DFT results

harmonic transition-state theory on rev-vdW-DF2 run on reaction Co(acac)3* → Co(acac)2* + acac* on Co/Si-terminated CoSi(100) precovered with 14.1 Si per nm², 1.56 nm² cell, acac: acetylacetonate (remark: this method missed its lab check on clean surfaces' barriers; may be too fast, as any rise to the separated fragments isn't counted) finished: log10 of the probability of reaction per surface impingement from the gas at 300 °C = -1.1
harmonic transition-state theory on r2SCAN+rVV10//rev-vdW-DF2 run on the reaction AlH(CH3)2* → Al(CH3)2* + H* on Al/Ir-terminated IrAl(110) precovered with 9.8 F per nm², 1.02 nm² cell (remark: the same calculation in rev-vdW-DF2 missed its lab check on clean surfaces' barriers; the layer has a lower arrangement that the search missed; the saddle has no imaginary mode on a rigid slab; the surface itself rearranges; the layer rearranges into a higher form than its reference, and a lower one may exist; the search may have missed a lower arrangement of the layer; may include a further rebuilding of the surface) finished: log10(sr) at 300 °C, with sr the reactive sticking coefficient without blocking by the layer = 0.0
harmonic transition-state theory on RPBE//rev-vdW-DF2 run on the reaction ScCp2Cl* → Sc(cyclo[CCHCHCHCH])CpCl* + H* on Al/Sc-terminated Al3Sc(111) precovered with 10.3 Sc per nm², 2.03 nm² cell (remark: the surface itself rearranges; may be too fast, as any rise to the separated fragments isn't counted) finished: log10 of the probability of reaction per surface impingement from the gas at 300 °C = 0.0
harmonic transition-state theory on rev-vdW-DF2 run on *Co(CO)4 → *Co(CO)3 + *CO on CoAl(110) (Al/Co-terminated, Co precoverage 17.6 nm⁻²), 0.91 nm² cell (remark: this method missed its lab check on clean surfaces' barriers; may be too fast, as any rise to the separated fragments isn't counted) finished: log10 of the probability of reaction per surface impingement from the gas at 300 °C = 0.0
harmonic transition-state theory on optB88-vdW//rev-vdW-DF2 run on CH3OH* → CH3O* + H* on Ir(111) at a MeCp precoverage of 1.9 nm⁻², 1.61 nm² cell (remark: the same calculation in rev-vdW-DF2 missed its lab check on clean surfaces' barriers; any barrier to entering the layer is left out) finished: log10(sr) at 300 °C, with sr the reactive sticking coefficient without blocking by the layer = -3.3
harmonic transition-state theory on rev-vdW-DF2 run on the reaction HF* → F* + H* on Si-terminated Mo3Si(110) precovered with 8.9 F per nm², 1.35 nm² cell (remark: this method missed its lab check on clean surfaces' barriers; the surface itself rearranges; any barrier to entering the layer is left out) finished: log10(sr) at 300 °C, with sr the reactive sticking coefficient without blocking by the layer = -2.5
harmonic transition-state theory on rev-vdW-DF2 run on the reaction MoH2Cp2* → MoHCp2* + H* on Mo(321) precovered with 1.8 (Cp) per nm², 1.67 nm² cell (remark: this method missed its lab check on clean surfaces' barriers; any barrier to entering the layer is left out; may be too fast, as any rise to the separated fragments isn't counted) finished: log10(sr) at 300 °C, with sr the reactive sticking coefficient without blocking by the layer = 0.0
harmonic transition-state theory on r2SCAN+rVV10//rev-vdW-DF2 run on HCOOH* → HCOO* + H* on Cp-precovered Rh(111) (1.3 Cp/nm²), 1.57 nm² cell (remark: the same calculation in rev-vdW-DF2 missed its lab check on clean surfaces' barriers; any barrier to entering the layer is left out; the slab's lower magnetic state isn't used) finished: log10(sr) at 300 °C, with sr the reactive sticking coefficient without blocking by the layer = 0.0
harmonic transition-state theory on optB88-vdW//rev-vdW-DF2 run on the reaction SiHCl3* → SiCl3* + H* on Ru/Si-terminated CsCl-type RuSi(110) precovered with 12.3 O per nm², 0.97 nm² cell (remark: the same calculation in rev-vdW-DF2 missed its lab check on clean surfaces' barriers; the layer has a lower arrangement that the search missed; the barrier may be too high, as the path starts above the reactants' lowest state; the surface itself rearranges; counts from the reactant's rearranged layer; the top may be too high, as its layer is in a higher form than the reactant's; the search may have missed a lower arrangement of the layer; may include a further rebuilding of the surface; may be too fast, as any rise to the separated fragments isn't counted) finished: log10(sr) at 300 °C, with sr the reactive sticking coefficient without blocking by the layer = -15.3
harmonic transition-state theory on optB88-vdW//rev-vdW-DF2 run on the reaction Ni(EtCp)2* → Ni(EtCp)* + (EtCp)* on Ni/Si-terminated NiSi(111) precovered with 5.2 Cl per nm², 1.54 nm² cell (remark: the same calculation in rev-vdW-DF2 missed its lab check on clean surfaces' barriers; the layer rearranges into a higher form than its reference, and a lower one may exist; the search may have missed a lower arrangement of the layer; a lower path may have been missed; any barrier to entering the layer is left out; DFT didn't follow the whole path; the saddle is mainly another motion than the bond's breaking; may be too fast, as any rise to the separated fragments isn't counted) finished: log10(sr) at 300 °C, with sr the reactive sticking coefficient without blocking by the layer = -4.7
harmonic transition-state theory on r2SCAN+rVV10//rev-vdW-DF2 run on the reaction Si2H6* → SiH3SiH2* + H* on Si-terminated C54-TiSi2(111) precovered with 10.3 CH3 per nm², 1.36 nm² cell (remark: the same calculation in rev-vdW-DF2 missed its lab check on clean surfaces' barriers; the layer has a lower arrangement that the search missed; the surface itself rearranges; counts from the reactant's rearranged layer; may include a further rebuilding of the surface; the barrier may be too low, as DFT didn't follow the whole path) finished: log10(sr) at 300 °C, with sr the reactive sticking coefficient without blocking by the layer = -22.3
harmonic transition-state theory on rev-vdW-DF2 run on the reaction N2H4* → NH2NH* + H* on Ru(10-15) precovered with 8.9 O per nm², 1.35 nm² cell (remark: this method missed its lab check on clean surfaces' barriers; the layer rearranges into a higher form than its reference, and a lower one may exist; the search may have missed a lower arrangement of the layer; any barrier to entering the layer is left out) finished: log10(sr) at 300 °C, with sr the reactive sticking coefficient without blocking by the layer = 0.0
harmonic transition-state theory on r2SCAN+rVV10//rev-vdW-DF2 run on reaction Si2H6* → 2 SiH3* on Si-terminated NbSi2(10-12) precovered with 5.2 I per nm², 1.53 nm² cell (remark: the same calculation in rev-vdW-DF2 missed its lab check on clean surfaces' barriers; the layer rearranges into a higher form than its reference, and a lower one may exist; any barrier to entering the layer is left out; no saddle, and the path may rise further) finished: log10(sr) at 300 °C, with sr the reactive sticking coefficient without blocking by the layer = -16.5
harmonic transition-state theory on RPBE//rev-vdW-DF2 run on elementary step TaF5* → TaF4* + F* on TaSi2(10-12) (Si termination) with CH3 pre-adsorbed at 6.5 per nm², 1.53 nm² cell (remark: the surface itself rearranges; the layer rearranges into a higher form than its reference, and a lower one may exist; getting through the layer probably has a higher barrier; may be too fast, as any rise to the separated fragments isn't counted) finished: log10(sr) at 300 °C, with sr the reactive sticking coefficient without blocking by the layer = -20.4
harmonic transition-state theory on optB88-vdW//rev-vdW-DF2 run on surface reaction Al(CH3CH(CH2)CH3)3(a) → Al(CH3CH(CH2)CH3)2(a) + CH3CH(CH2)CH3(a) on Al/Ni-terminated NiAl(110) with a preadsorbed PF3 density of 1.8 nm⁻², 1.64 nm² cell (remark: the same calculation in rev-vdW-DF2 missed its lab check on clean surfaces' barriers; the saddle has no imaginary mode on a rigid slab; may be too fast, as any rise to the separated fragments isn't counted) finished: log10(sr) at 300 °C, with sr the reactive sticking coefficient without blocking by the layer = 0.0
harmonic transition-state theory on optB88-vdW//rev-vdW-DF2 run on decomposition of Si3H8* to SiH3SiH2* + SiH3* on t-WSi2(112) with Si termination and a precoverage of 8.0 Cl/nm², 1.24 nm² cell (remark: the same calculation in rev-vdW-DF2 missed its lab check on clean surfaces' barriers; the layer has a lower arrangement that the search missed; the surface itself rearranges; counts from the reactant's rearranged layer; the top may be too high, as its layer is in a higher form than the reactant's; may include a further rebuilding of the surface) finished: log10(sr) at 300 °C, with sr the reactive sticking coefficient without blocking by the layer = -20.5
harmonic transition-state theory on RPBE//rev-vdW-DF2 run on reaction Mo((CH3)3CN)2(N(CH3)2)2* → Mo(CH3C(CH2)(CH3)N)((CH3)3CN)(N(CH3)2)2* + H* on Si-terminated tetragonal MoSi2(112) precovered with 4.8 CH3 per nm², 1.65 nm² cell (remark: the surface itself rearranges; the layer rearranges into a higher form than its reference, and a lower one may exist; may be too fast, as any rise to the separated fragments isn't counted) finished: log10(sr) at 300 °C, with sr the reactive sticking coefficient without blocking by the layer = -72.2
harmonic transition-state theory on optB88-vdW//rev-vdW-DF2 run on the reaction H2* → 2 H* on Al-terminated Al3Ti(110) precovered with 11.4 Cl per nm², 1.4 nm² cell (remark: the same calculation in rev-vdW-DF2 missed its lab check on clean surfaces' barriers; the layer has a lower arrangement that the search missed; the barrier may be far too high, as the path may not begin at the reactant's lowest pose; the surface itself rearranges; may include a further rebuilding of the surface; a lower path may have been missed; DFT didn't follow the whole path) finished: log10(sr) at 300 °C, with sr the reactive sticking coefficient without blocking by the layer = -7.9
harmonic transition-state theory on optB88-vdW//rev-vdW-DF2 run on hydrogen transfer to the surface (AlH(CH3)2* → Al(CH3)2* + H*) on θ-CuAl2(001) with Al termination and an initial Cl adatom density of 9.6 nm⁻², 1.46 nm² cell (remark: the same calculation in rev-vdW-DF2 missed its lab check on clean surfaces' barriers; the layer has a lower arrangement that the search missed; the surface itself rearranges; the layer rearranges into a higher form than its reference, and a lower one may exist; may include a further rebuilding of the surface; any barrier to entering the layer is left out) finished: log10(sr) at 300 °C, with sr the reactive sticking coefficient without blocking by the layer = 0.0
harmonic transition-state theory on optB88-vdW//rev-vdW-DF2 run on Si2H6* → SiH3SiH2* + H* on the Ni-terminated (100) surface of δ-Ni2Si (b < a < c setting) with 2.9 CH2CHCH2/nm² preadsorbed, 1.05 nm² cell (remark: the same calculation in rev-vdW-DF2 missed its lab check on clean surfaces' barriers; the layer rearranges into a higher form than its reference, and a lower one may exist) finished: log10(sr) at 300 °C, with sr the reactive sticking coefficient without blocking by the layer = 0.0
harmonic transition-state theory on r2SCAN+rVV10//rev-vdW-DF2 run on splitting of surface-bound SiH3CH3 into adsorbed SiH2CH3 and one hydrogen adatom on the silicon-terminated (111) face of CoSi2 precovered with 9.9 chlorine atoms per square nanometer, 1.12 nm² cell (remark: the same calculation in rev-vdW-DF2 missed its lab check on clean surfaces' barriers; the layer has a lower arrangement that the search missed; the surface itself rearranges; the layer rearranges into a higher form than its reference, and a lower one may exist; may include a further rebuilding of the surface) finished: log10(sr) at 300 °C, with sr the reactive sticking coefficient without blocking by the layer = -22.0
harmonic transition-state theory on rev-vdW-DF2 run on Rh(CH2CHCH2)(CO)2* ⟶ Rh(CO)2* + CH2CHCH2* on Al/Rh-terminated RhAl(110) with a C2H5 areal density of 4.0 per nm², 1.01 nm² cell (remark: this method missed its lab check on clean surfaces' barriers; DFT didn't follow the whole path; may be too fast, as any rise to the separated fragments isn't counted) finished: log10(sr) at 300 °C, with sr the reactive sticking coefficient without blocking by the layer = 0.0